Calculated properties

LAK on r2SCAN+rVV10 geometries run on 2H-WS2 (P63/mmc) with a substitutional Cl_S density of 7.7×10²⁰ cm⁻³ (2.08% of the S sublattice), bulk layered structure, periodically repeated neutral impurities, r2SCAN+rVV10 lattice of the pure host, spin-orbit coupling not included (remark: not checked against measurements; its carriers are neither clearly free nor bound) finished: shift of the lowest majority-spin component of the split CBM relative to the undoped CBM = -0.281 eV, spectral weight of the lowest majority-spin level of the split conduction band minimum = 22 %, doping-induced shift of the second-lowest sublevel of the split conduction band edge (majority spin) = -0.098 eV, spectral weight of the second-lowest level into which the conduction band edge splits (majority spin) = 16 %, shift on doping of the third-lowest level into which the conduction band edge splits (majority spin) = -0.047 eV, spectral weight of the third-lowest level into which the conduction band edge splits (majority spin) = 25 %
LAK on r2SCAN geometries run on amorphous indium gallium oxide with an atomic In:Ga ratio of 1:1, Ga atom (bonded to 4 O; 2.82 Å from the defect) at interstitial H (charge -1; as a hydroxyl; nearest metals Ga at 2.4 Å, In at 2.6 Å, In at 2.7 Å, Ga at 2.8 Å and Ga at 2.9 Å) (remark: such values missed their lab check; a learned potential made the glass; the structure isn't a minimum in HSE06; metals trap two of the electrons, and in HSE06 such forms are almost never as stable as charge +1; includes a lasting rearrangement of the glass) finished: nuclear quadrupole coupling constant C_Q of ⁷¹Ga = 12.2 MHz
HSE06 (relaxed in HSE06) run on interstitial O in amorphous InGaZnO4 of low density (5.24 g/cm³), at a site where it rests at charge 0 as a peroxide ion, with O bonded to In at 2.15 Å, In at 2.43 Å, and O bonded to In at 2.15 Å, In at 2.23 Å (remark: a learned potential made the glass; not checked against measurements, and a related check on crystals missed; one site in one model; includes a lasting rearrangement of the glass) finished: effective electron correlation energy (U) = -0.89 eV
r2SCAN+rVV10 run on α-cristobalite SiO2(101) with 4.9 F per nm², etch step (*O)3SiF + Cl(g) → (*O)2SiClF + *O• (Cl• breaking the Si-O back bond, from the Si side), 1.63 nm² cell (remark: this method missed its lab check on barriers; a lower path may exist; semilocal DFT tends to lower or remove radicals' barriers; without the halogen atom's spin-orbit coupling) finished: E(TS) − E(separated reactants) = 1.17 eV
optB88-vdW//r2SCAN+rVV10 run on bare Cu(111) surface, bis(ethylcyclopentadienyl)ruthenium adsorbed on a full inhibitor layer of HCOOH (bound by HCOOH → CHO2* + ½ H2; 6.7 per nm²), A = 1.48 nm² per cell (remark: not checked against measurements) finished: ΔE_ads for the molecularly adsorbed state (negative = stable) = -1.15 eV
DD-r2SCAN run on m-hafnium oxide, Ni_Hf defect, N↑ − N↓ equivalent to 2 μB at q = +2 and 1 μB at q = +1 (remark: the same atoms are lower as another defect; from an extrapolated curve; such values missed their lab check) finished: Franck–Condon energy EFC in final charge state +2, from the ground-state geometry of initial charge state +1 = 1.14 eV, Huang–Rhys S of the final charge state +2 after a vertical transition at the geometry of charge state +1 = 35
r2SCAN with HSE06 band edges run on rhombohedral aluminum fluoride, Ni_i defect (remark: a lower state may be missing; less sure for a partly filled d or f shell; the host's gap may be too narrow) finished: trap level Et − Ev (0/+) = 8.46 eV, trap depth Ec − Et (0/+) = 2.05 eV, trap level Et − Ev (-/0) = 9.09 eV, trap depth Ec − Et (-/0) = 1.43 eV, trap level Et − Ev (2-/-) = 9.43 eV, trap depth Ec − Et (2-/-) = 1.09 eV
r2SCAN+rVV10 run on amorphous Si3N4 with 4.3 NH2 and 4.3 NH per nm², tricarbonyl(1,3-cyclohexadiene)ruthenium adsorbed on a full inhibitor layer of acetic acid (bound by AcOH + NH2* → C2H3O2* + NH3; 4.3 per nm²), less one molecule per cell,, 1.16 nm² cell (remark: not checked against measurements; one patch of a glass that a learned potential made; the slab has a lower form) finished: ΔE_ads for the molecularly adsorbed state (negative = stable) = -0.80 eV
PBE0-D3(BJ)//ωB97X-D3(BJ) run on InH3(OH2) → InH3 + H2O (gas phase) (remark: not checked against measurements) finished: bond dissociation energy D_0 = 0.41 eV
transition-state theory on RPBE//r2SCAN+rVV10 run on otherwise Br-passivated Si(001)-2×1 surface, reaction PH3(g) → PH2* + H* (dissociative adsorption) at the two atoms of one dimer (bare Si and bare Si), A = 2.36 nm² per surface cell (remark: r2SCAN+rVV10 missed its lab check on barriers) finished: log10[k(1000 °C)/s⁻¹], starting from the adsorbed state = 10.5
scalar-relativistic r2SCAN run on an isolated pair of neutral Ti and Cr atoms, lowest electronic state found, positive if the Cr end is positive finished: dipole moment with the atoms 1.1 Å apart = 0.19 D, dipole moment with the atoms 1.2 Å apart = -0.09 D, dipole moment with the atoms 1.3 Å apart = -1.63 D, dipole moment with the atoms 1.4 Å apart = -1.47 D, dipole moment with the atoms 1.5 Å apart = -1.42 D, dipole moment with the atoms 1.6 Å apart = -1.73 D
r2SCAN+rVV10 run on AlEt3 adsorbed on amorphous Al2O3 with 7.2 F per nm², molecular adsorption, coverage 0.90 nm⁻² (remark: partly dissociated, with a bond stretched by over 18%; one small patch, and a learned potential made the glass; the surface is metastable, as it has a lower form; a bond of the surface opens) finished: minimum C-Al distance between adsorbate C and surface Al = 2.00 Å, minimum Al-F distance between adsorbate Al and surface F = 1.82 Å, maximum adsorption-induced Al–C bond length change = 0.459 Å